DFT results

decomposition of SiCl₂OCH(CH₃)₂* into CH₃CH(CH₃)O* + SiCl₂* on the Si-terminated (021) facet of TiSi₂ in the C49 structure (cell axes a < c < b) | RPBE//rev-vdW-DF2 | activation energy from the adsorbed reactant: 0.42 eV
AlClI₂* → AlClI* + I* on Al/Ir-terminated IrAl(110) | optB88-vdW//rev-vdW-DF2 (remark: the same calculation in rev-vdW-DF2 missed its lab check) | activation energy from the adsorbed reactant: 0.05 eV | apparent activation energy relative to the gas-phase reactant: -3.08 eV
the reaction SiHI* → SiI* + H* on Si-terminated NiSi2(111) | rev-vdW-DF2 (remark: this method missed its lab check) | activation energy from the adsorbed reactant: 0.30 eV
the reaction CpH* → (Cp)* + H* on Al-terminated θ-CuAl2(001) | r2SCAN+rVV10//rev-vdW-DF2 (remark: the same calculation in rev-vdW-DF2 missed its lab check) | activation energy from the adsorbed reactant: 1.32 eV | apparent activation energy relative to the gas-phase reactant: -0.41 eV
reaction Ta((CH3)3CN)(N(CH3)2)2* → Ta(N(CH3)2)2* + (CH3)3CN* on N-terminated ε-TaN(10-11) | r2SCAN+rVV10//rev-vdW-DF2 (remark: the same calculation in rev-vdW-DF2 missed its lab check; the saddle has no imaginary mode on a rigid slab) | activation energy from the adsorbed reactant: 1.11 eV
elementary step CH₃C(O)CHCHCHCH* + * → CH₃C(O)CHCCHCH* + H* on Ir(111) | optB88-vdW//rev-vdW-DF2 (remark: the same calculation in rev-vdW-DF2 missed its lab check) | activation energy from the adsorbed reactant: 0.55 eV
reaction Ti(N(CH3)2)2(NH3)* → Ti(N(CH3)2)(NH3)* + N(CH3)2* on N/Ti-terminated TiN(100) | rev-vdW-DF2 (remark: this method missed its lab check; a lower path, on which other bonds change too, may exist) | activation energy from the adsorbed reactant: 1.72 eV
the reaction cyclo[CCCH(O)CHCHCH]* → CHCHCHCCCHO* on Rh(211) | rev-vdW-DF2 (remark: this method missed its lab check) | activation energy from the adsorbed reactant: 0.90 eV